Computed values

compound  space group  case  functional  remark  surface energy [J m-2]  lab value
LaPaO4  I41/amd  (112) surface  r²SCAN  -  0.75  -
TiO2(111)  C2/m, no. 12  -  r²SCAN  -  0.85  TiO2 (rutile, P42/mnm): mean surface energy = 2.2 J/m² (surface enthalpy)
BaPbSe2(110)  C2/c, no. 15  -  r²SCAN  -  0.32  -
K4Li3Tl2Ga3F18(0001)  R-3m, no. 166  -  r²SCAN  -  0.42  -
NiRh2Pt2(001)  I4/mmm, no. 139  -  r²SCAN  -  2.39  -
Ti6Re2Os3Hg5  P4/mmm  (001) surface  r²SCAN+rVV10  -  0.50  -
MgAl3SnN5(10-3)  P2_1, no. 4  -  r²SCAN  -  1.99  -
cubic double perovskite NaBa2OsO6(111)  -  -  r²SCAN  -  0.74  -
PdAlO4(100)  I4_1md, no. 109  -  r²SCAN  -  1.06  -
Zn2VF6  P42/mnm  (101) surface  r²SCAN+U  -  0.70  -
LuAlO3(122)  P2_1/m, no. 11  -  r²SCAN  -  1.39  -
Ca2Sc2O5  Pnma  (100) surface  r²SCAN+rVV10  -  1.58  -
Cd2HfO4(110)  P4_122, no. 91  -  r²SCAN  -  1.04  -
InGaI4(120)  Pnna, no. 52  -  r²SCAN+rVV10  perhaps lowered by a distortion  0.18  -
KIn3Ta3WO12(0001)  R-3m, no. 166  -  r²SCAN  -  0.92  -
Ba2ZnTaO6(311)  Fm-3m, no. 225  -  r²SCAN  -  0.78  -
Ca2MgTeO6(01-1)  P-1, no. 2  -  r²SCAN  may be polar  1.87  -
CaMgTe2  R-3m  (10-17) surface  r²SCAN+rVV10  -  0.53  -
Tm3Pt3Ga8(112)  Immm, no. 71  -  r²SCAN  -  1.32  -
Nb3Ge(130)  P4_2/n, no. 86  -  r²SCAN  -  2.20  -
Mn4ZnC2(201)  Pnma, no. 62  -  r²SCAN  -  1.78  -
BiTe3  Cmcm  (150) surface  r²SCAN+D4  perhaps lowered by a distortion  0.21  -
Li3Sb(OH)6Cl2  R-3m  (0001) surface  r²SCAN+rVV10  -  0.37  -
Hg4TeS3(230)  Pmn2_1, no. 31  -  r²SCAN+rVV10  -  0.26  -